First-principles data

Q: What does ωB97X-D3(BJ) give for gaseous PtMe2(PMe3)⁻ (doublet, anion of: dimethyl(trimethylphosphine)platinum)?
A: The shortest center-to-ligand Pt-C distance is 2.113 Å, the maximum Pt–C distance (central atom to ligand) is 2.143 Å, the interatomic distance d(Pt-P) is 2.192 Å, the C–Pt–C interatomic angle is 91 deg, the C-Pt-P bond angle (min.) is 93 deg and the largest angle subtended at Pt by C and P is 176 deg.